DFT results

DD-r²SCAN gives the Hᵢ-Mg_Al associate in sapphire (Al₂O₃) (ground-state structure at each charge state q) (remark: not checked against measurements) a relaxation volume (charge +2, Fermi level at the valence band top) of 9.9 Å³ and a relaxation volume (charge +2, Fermi level at the conduction band bottom) of 26.0 Å³.

scalar-relativistic MP2 predicts that a free pair of neutral oxygen and strontium atoms (b = 0 trajectory on the lowest electronic state found, as a function of relative translational energy) (remark: not checked against measurements) has a distance of closest approach (at 1000 eV) of 0.4274 Å and a distance of closest approach (at 3000 eV) of 0.2774 Å.

r²SCAN on r²SCAN+rVV10 geometries gives a surface Ru atom (bonded to 9 Ru, and to F of the adsorbate; 1.2 Å below the adsorbate-free surface's top heavy atom) beside intact adsorbed BF3 on O-precovered Ru(0001) (0.25 ML, hcp sites, 2×2) (surface coverage 0.99 nm⁻²) a Bader charge of Ru (ground state) of 0.16 e and a Bader charge of Ru (with the core hole, counting its charge) of -0.13 e.

rev-vdW-DF2 gives the band of the rock of CH2 bonded to C and Si (the higher in wavenumber of 2 such; one mode per cell) at the reacting site after the step O-H* + Si(nPr)(OMe)3 → O-Si(nPr)(OMe)2* + MeOH on a-SiO₂ with 4.1 surface OH sites per nm² (cell area 1.5 nm²) (remark: such values missed their lab check in r2SCAN+rVV10; one small patch, and a learned potential made the glass; the product may have lower forms) a harmonic wavenumber of 796 cm-1.

HSE06 on r²SCAN geometries predicts that Al-site In at a c-type TSD in hexagonal AlN (P6₃mc) (screw dislocation, b = [0001], line parallel to b, lowest-energy core configuration found, 1 defect per 10.0 Å of dislocation length) (remark: the same calculation in r2SCAN missed its lab check in Si) has a binding energy to the dislocation (positive if they attract, charge 0) of 2.08 eV.

harmonic transition-state theory on rev-vdW-DF2 gives Al(C₂H₅)I₂* → Al(C₂H₅)I* + I* on the Al-terminated θ-CuAl₂(001) surface (remark: this method missed its lab check on barriers) a log10 of the forward rate constant in s⁻¹ (200 °C) of 10.9, a log10 of the forward rate constant in s⁻¹ (300 °C) of 11.3, a log10 of the forward rate constant in s⁻¹ (400 °C) of 11.5, a log10 of the backward rate constant in s⁻¹ (300 °C, per site at unit coverages) of 11.8 and a log10 of the reaction probability per collision from the gas (300 °C) of 0.0.

r2SCAN gives an H atom (of a hydroxyl; nearest O at 0.992 and 1.74 Å; its O has Ga at 2.06 Å (which has 5 O), Zn at 2.09 Å (5 O), Zn at 2.10 Å (4 O)) at interstitial H (charge -1; as a hydroxyl; nearest metals Zn at 2.5 Å, Ga at 2.5 Å, In at 2.8 Å, Zn at 2.8 Å and In at 3.0 Å) in amorphous In-Ga-Zn-O (In:Ga:Zn = 2:2:1) (remark: such values missed their lab check, which had only other elements; a learned potential made the glass; metals trap two of the electrons, and in HSE06 such forms are almost never as stable as charge +1) a quadrupole coupling C_Q of ²H of 0.217 MHz and a field-gradient asymmetry η of 0.05.

B2GP-PLYP-D3(BJ)//ωB97X-D3(BJ) predicts that the gas-phase dissociative electron attachment e⁻ + NiF(dmap) → NiF⁻ + dmap (dmap: 1-dimethylamino-2-propoxo) (remark: not checked against measurements; a ground state's spin is unsure) has a thermochemical threshold energy at 0 K of 3.43 eV.

optB88-vdW//r²SCAN+rVV10 gives MoCl5 adsorbed on a full inhibitor layer of butanethiol (bound by BuSH → C4H9S* + H*; 0.8 per nm²) on bare amorphous HfO2 (1.19 nm² cell) (remark: not checked against measurements; includes a rearrangement of the surface; one patch of a glass that a learned potential made) a molecular adsorption energy (negative if bound) of -2.55 eV.

B3LYP-D4/C-PCM gives the second intermediate in the aqueous cleavage of the Si-Si bond of Si(SiH3)2(OH)-SiH3 (a cluster model of silicon) by OH⁻ with N(CH3)4⁺ (3 further explicit waters, etchant at 1 mol/L, its parts already together, associative path; at this point: with the bond broken and a new group on the center) a Si-Si distance (bond to the leaving group) of 4.091 Å.

RPBE + Boltzmann transport gives ZrSi2-type LuGe₂ (remark: the same calculation in r2SCAN missed its lab check) a phonon-limited resistivity at 673 K (along a) of 55.8 μΩ cm, a phonon-limited resistivity at 673 K (along b) of 90.0 μΩ cm, a phonon-limited resistivity at 673 K (along c) of 39.1 μΩ cm and a phonon-limited resistivity at 673 K (averaged over directions) of 55.0 μΩ cm.

RPBE predicts that Ir adatom (single) on Ir(111), top layer Ir_3Zr in composition (remark: the same calculation in r2SCAN+rVV10 missed its lab check on metal adatoms; functionals disagree on its spin; the added element's arrangement is assumed) has an adsorption energy from the free atom (negative if bound) of -5.187 eV.